Calculated properties

crystal; symmetry; functional; result; experimental value
zirconium diphosphide (ZrP2); #62; r2SCAN+rVV10; "crystallographic density Dx 5.07 g/cm^3; formation energy ΔEcp relative to the most competing phases -65 meV atom⁻¹; cohesive energy per atom 5.47 eV per atom; DOS at EF 0.13 per eV per atom"; density 5.098 g/cm³ (X-ray)
AuGa26As27; #216; r²SCAN; "crystallographic density Dx 5.43 g/cm^3; formation energy ΔEcp relative to the most competing phases 24 meV atom⁻¹; cohesive energy per atom 3.28 eV per atom; DOS at EF 0.18 per eV per atom"; -
SrTi2Bi2O; #123; r²SCAN; "crystallographic density Dx 7.37 g/cm^3; formation energy ΔEcp relative to the most competing phases 22 meV atom⁻¹; cohesive energy per atom 4.45 eV per atom; DOS at EF 0.19 per eV per atom"; -
La3SbN2; #164; r²SCAN; "crystallographic density Dx 6.88 g/cm^3; formation energy ΔEcp relative to the most competing phases 207 meV atom⁻¹; cohesive energy per atom 5.35 eV per atom; DOS at EF 0.47 per eV per atom"; -
Ga32Al15SbO72; P3; r²SCAN; "crystallographic density Dx 5.77 g/cm^3; formation energy ΔEcp relative to the most competing phases 47 meV atom⁻¹; cohesive energy per atom 5.34 eV per atom"; -
YCuSi2; Cmcm; r²SCAN; "crystallographic density Dx 5.15 g/cm^3; formation energy ΔEcp relative to the most competing phases 52 meV atom⁻¹; cohesive energy per atom 4.95 eV per atom; DOS at EF 0.17 per eV per atom"; -
Hf2TiN; #71; r²SCAN; "crystallographic density Dx 10.74 g/cm^3; formation energy ΔEcp relative to the most competing phases 59 meV atom⁻¹; cohesive energy per atom 6.62 eV per atom; DOS at EF 0.45 per eV per atom"; -
PdAs2O6; P-31m; r²SCAN; "crystallographic density Dx 6.15 g/cm^3; formation energy ΔEcp relative to the most competing phases -22 meV atom⁻¹"; -